{"compound": "clean W(110) surface", "system": "surface W atom (bonded to 10 W, and to N of the adsorbate; 0.2 Å above the adsorbate-free surface's top heavy atom; one of 3 alike) beside intact adsorbed Zr(NMe2)4, coverage 0.88 per nm²", "method": "RPBE ΔSCF on r²SCAN+rVV10 geometries", "remark": "its lab check passed, but had no case like this; at best metastable, as a reacted form is lower", "core-level W 4f7/2 binding energy (from the Fermi level, calibrated to one measured line) [eV]": 31.27, "core-level W 4f7/2 binding-energy shift (relative to the substrate's own line) [eV]": -0.12}
{"compound": "amorphous ternary oxide containing indium and gallium in a mole ratio of 3 to 1", "system": "In atom (neighbours O at 2.13, 2.16, 2.19, 2.21 and 2.28 Å; H at 1.97 Å; nearest metal In at 3.23 Å; 1.97 Å from the defect) at an O vacancy holding one H (charge +1; as H on metal; the missing O was bonded to 4 In; nearest metals In at 2.2 Å, In at 2.3 Å, In at 2.3 Å, In at 2.4 Å and In at 3.6 Å)", "method": "HSE06 on r²SCAN geometries", "remark": "such values missed their lab check, which had only other elements; a learned potential made the glass; the sign means little, as η is near 1", "quadrupole coupling C_Q of ¹¹⁵In [MHz]": -109, "field-gradient asymmetry η": 0.90}
{"compound": "reconstructed bare β-Si₃N₄(0001)", "system": "one impact of a neutral 25 eV O atom, incident along the normal, on a line that passes 1.78 Å from N 0.8 Å below the top and 0.46 Å from Si 1.9 Å below the top, slab at 0 K, depths below the host's highest atom, negative above it", "method": "r²SCAN molecular dynamics", "remark": "one trajectory, not a mean", "depth of the projectile (at 0.5 fs) [Å]": -1.66, "depth of the projectile (at 4.1 fs) [Å]": -1.03, "depth of the projectile (at 7.7 fs) [Å]": -0.40, "depth of the projectile (at 11.3 fs) [Å]": 0.23, "depth of the projectile (at 15.6 fs) [Å]": 0.86, "depth of the projectile (at 16.2 fs) [Å]": 0.91}
{"compound": "amorphous In-Zn oxide (In:Zn = 2:1)", "system": "O atom (bonded to 1 In and 2 Zn; to 2 In and 2 Zn without the defect; 2.26 Å from the defect) at interstitial H (charge -1; as a hydroxyl; nearest metals Zn at 2.3 Å, In at 2.5 Å, In at 2.7 Å, In at 2.8 Å and In at 2.9 Å)", "method": "HSE06 on r²SCAN geometries", "remark": "such values missed their lab check; a learned potential made the glass; it may ionize in a larger cell; metals trap two of the electrons, and in HSE06 such forms are almost never as stable as charge +1", "quadrupole coupling C_Q of ¹⁷O [MHz]": 4.57}
{"compound": "HCOOH* dissociation to HCOO* + H* on PF₃/Rh(111) with 3.0 PF₃ species/nm²", "system": "1.01 nm² cell", "method": "harmonic transition-state theory on r²SCAN+rVV10//rev-vdW-DF2", "remark": "the same calculation in rev-vdW-DF2 missed its lab check on clean surfaces' barriers; the slab's lower magnetic state isn't used", "log10 of the forward rate constant in s⁻¹ (200 °C)": 10.1, "log10 of the forward rate constant in s⁻¹ (300 °C)": 10.7, "log10 of the forward rate constant in s⁻¹ (400 °C)": 11.0, "log10 of the backward rate constant in s⁻¹ (300 °C, per site at unit coverages)": 3.8}
{"compound": "rhombohedral lanthanum aluminate", "space_group": "R3̄c", "system": "point defect Fe_Al, net spin 3 μB at charge +2 and 2 μB at charge +1", "method": "r2SCAN meta-GGA", "remark": "the spin is unsure", "mass-weighted displacement ΔQ between the charge states (+2/+1) [amu^½ Å]": 1.31, "largest displacement of an atom between the charge states (+2/+1) [Å]": 0.05}
{"compound": "reaction intermediate for aqueous wet-etch cleavage of the In-As bond in In(OH)₂(H₂O)-AsH₂, a cluster representing InAs, by acid hydrolysis with H₃O⁺", "system": "2 further explicit waters, etchant at 1 mol/L, hydrolysis; at this point: with the bond whole and no new group other than water on the metal", "method": "B3LYP-D4/C-PCM", "In-As distance (bond to the leaving group) [Å]": 2.639}
{"compound": "interstitial Sn in Si-rich a-SiN:H (13 at.% H)", "system": "charge +1, Fermi level at mid-gap, mean over cells' lowest sites", "method": "r²SCAN+rVV10 on r²SCAN geometries", "remark": "not checked against measurements; the glass is a bond-switching model", "solution energy (against bulk Sn) [eV]": 2.29, "solution energy (against a free Sn atom) [eV]": -1.10}
{"compound": "ZrC", "space_group": "Fm-3m", "system": "in tension along [111], other stresses relaxed", "method": "RPBE", "true tensile stress (at 1% tensile strain) [GPa]": 3.63, "true tensile stress (at 2.5% tensile strain) [GPa]": 9.07, "true tensile stress (at 5% tensile strain) [GPa]": 18.0, "true tensile stress (at 7.5% tensile strain) [GPa]": 26.5, "true tensile stress (at 10% tensile strain) [GPa]": 34.5, "true tensile stress (at 12.5% tensile strain) [GPa]": 41.7}
{"compound": "gas-phase dissociative ionization e⁻ + YCl2(NEt2) → YCl2⁺ + NEt2 + 2 e⁻", "method": "PBE0-D3(BJ)//ωB97X-D3(BJ)", "remark": "not checked against measurements", "thermochemical threshold energy at 0 K [eV]": 10.25}
{"compound": "gaseous TaCl5", "system": "name: tantalum pentachloride", "method": "binary-encounter-Bethe (BEB) theory on G0W0 levels//ωB97X-D3(BJ)", "remark": "not checked against measurements", "total electron-impact ionization cross section at 12 eV [Å²]": 0.152, "total electron-impact ionization cross section at 15 eV [Å²]": 2.57, "total electron-impact ionization cross section at 20 eV [Å²]": 8.01, "total electron-impact ionization cross section at 30 eV [Å²]": 14.9, "total electron-impact ionization cross section at 50 eV [Å²]": 20.1, "total electron-impact ionization cross section at 70 eV [Å²]": 21.0}
{"compound": "Te-substituted AlSb (F-43m, 1.56% Te occupancy on the Sb site, 2.7×10²⁰ cm⁻³)", "system": "periodic array of neutral dopants, at the undoped r2SCAN+rVV10 lattice, no spin-orbit coupling", "method": "TASK on r²SCAN geometries", "remark": "the same calculation in HSE06 missed its lab check", "Fermi level above the valence band edge [eV]": 2.171, "optical effective mass of the electrons [m_e]": 0.383, "unscreened plasma energy [eV]": 0.982}
{"compound": "amorphous In-Ga-Zn oxide (In:Ga:Zn = 2:1:3)", "system": "Ga atom (bonded to 4 O at 1.84 to 1.88 Å), defect-free, quenched sample 6", "method": "r²SCAN with semicore states", "remark": "such values missed their lab check; a learned potential made the glass", "quadrupole coupling C_Q of ⁷¹Ga [MHz]": 9.7}
{"compound": "HfZrO4", "space_group": "Pc", "system": "Y on Zr's site next to a vacancy of O, polar orthorhombic phase, Hf and Zr in alternate (001) planes, charge +2, spin 1/2, on the O site with 1 Hf and 2 Zr at a mean 2.11 Å, about C1 symmetry, nucleus: Zr with 7 O at 2.02 to 2.27 Å, 3.07 Å from the atom with the most spin", "method": "r²SCAN on HSE06 geometries", "remark": "the isotropic part lacks core polarization; in a test radical the isotropic part was over 25% off the all-electron value", "axial ⁹¹Zr hyperfine coupling b (A∥ = a + 2b) [MHz]": -0.37}
{"compound": "gaseous Ta(OH)2", "system": "name: dihydroxotantalum", "method": "binary-encounter-Bethe (BEB) theory on G0W0 levels//ωB97X-D3(BJ)", "remark": "not checked against measurements; a ground state's spin is unsure", "total electron-impact ionization cross section at 8 eV [Å²]": 0.422, "total electron-impact ionization cross section at 10 eV [Å²]": 1.45, "total electron-impact ionization cross section at 12 eV [Å²]": 2.31, "total electron-impact ionization cross section at 15 eV [Å²]": 3.78, "total electron-impact ionization cross section at 20 eV [Å²]": 5.88, "total electron-impact ionization cross section at 30 eV [Å²]": 8.39}
{"compound": "clean Mo(110) surface", "system": "C atom (bonded to 2 H, N and C, and to Mo of the surface) of intact adsorbed Hf(NEt2)4, coverage 0.65 per nm²", "method": "RPBE ΔSCF on r²SCAN+rVV10 geometries", "remark": "not checked against measurements", "core-level C 1s binding-energy shift (relative to C bonded to 2 H, N and C in gaseous Hf(NEt2)4, a mean over 8 such atoms, after adding the adsorbate-free surface's work function) [eV]": -0.63}
{"compound": "bare (110)-oriented RuO₂ surface", "system": "ordered monolayer of the carboxylic acid C9H18O2 (R-COOH → RCOO* + H*, R = octyl, H* on a surface anion)", "method": "BEEF-vdW on rev-vdW-DF2 geometries", "remark": "not checked against measurements; r2SCAN+rVV10's magnetism here may be an artefact; a small difference, which magnifies errors; at one density or more, not every molecule is bonded to the surface; at one density or more, protons moved, so the layer isn't quite the equation's product; at one density or more, without spin, though the layer may be magnetic", "reaction energy per added molecule (on going from 3.40 to 5.10 per nm², negative if favourable) [eV]": -1.0}
{"compound": "gaseous SiBr(CH3)2(N(CH3)2)", "method": "ωB97X-D3(BJ)", "dipole moment [D]": 2.44}
{"compound": "Si(100) 2×1 with both atoms of every dimer bearing one I", "system": "etch step (*Si)2(*SiI)SiI → the surface without it + SiI2(g) (SiI2 leaving, with its neighbour's I), 1.18 nm² cell", "method": "rev-vdW-DF2//r²SCAN+rVV10", "remark": "not checked against measurements; for the first to leave a perfect terrace; includes the strain of a crowded layer; the product is barely a minimum", "reaction energy (to the adsorbed products, before desorption) [eV]": 3.63}
{"compound": "solid CoO", "space_group": "Fm-3m", "system": "etch reaction CoO(s) + 2 Hacnac(g) → Co(acnac)2(g) + H2O(g) (acnac = 4-iminopent-2-en-2-olate)", "method": "rev-vdW-DF2//r²SCAN+rVV10", "remark": "only r2SCAN+rVV10 has a lab check's verdict; another spin state is close in energy", "overall reaction energy per atom removed [eV]": -0.70}
{"compound": "amorphous In-Ga-Zn oxide (In:Ga:Zn = 1:3:6)", "system": "O atom (bonded to 2 Ga and 1 Zn; 3.96 Å from the defect) (the higher in coupling of 2 such) at interstitial H (charge -1; as a hydroxyl; nearest metals Ga at 2.5 Å, Zn at 2.5 Å, In at 3.0 Å, In at 3.0 Å and Ga at 3.0 Å)", "method": "r2SCAN meta-GGA", "remark": "such values missed their lab check; a learned potential made the glass; it may ionize in a larger cell; metals trap two of the electrons, and in HSE06 such forms are almost never as stable as charge +1", "quadrupole coupling C_Q of ¹⁷O [MHz]": 5.45, "field-gradient asymmetry η": 0.42}
{"compound": "gaseous ZrCl2Br", "system": "name: bromodichlorozirconium", "method": "binary-encounter-Bethe (BEB) theory on G0W0 levels//ωB97X-D3(BJ)", "remark": "not checked against measurements", "peak total electron-impact ionization cross section [Å²]": 15.6, "electron energy at the peak of the ionization cross section [eV]": 66}
{"compound": "baddeleyite-type hafnium oxide", "system": "In_Hf-Ti_Hf complex, charge 0, spin 1/2, about C1 symmetry, nucleus: Ti with 7 O at 1.89 to 2.27 Å, part of the defect, 2.05 Å from the atom with the most spin", "method": "DD-PBE0 on HSE06 geometries", "remark": "transition-metal guests' couplings missed their lab check; a lower, rearranged state exists; the orbital term is left out, and may be large", "axial ⁴⁷Ti hyperfine coupling b (A∥ = a + 2b) [MHz]": -0.25}
{"compound": "amorphous In-Ga oxide (In:Ga = 2:1)", "system": "O atom (bonded to 2 In and 2 Ga; to 2 In and 1 Ga without the defect; 3.62 Å from the defect) at interstitial H (charge +1; as a hydroxyl; nearest metals Ga at 2.4 Å, In at 2.6 Å, Ga at 2.9 Å, In at 2.9 Å and In at 3.1 Å)", "method": "HSE06 on r²SCAN geometries", "remark": "such values missed their lab check; a learned potential made the glass", "quadrupole coupling C_Q of ¹⁷O [MHz]": -3.75}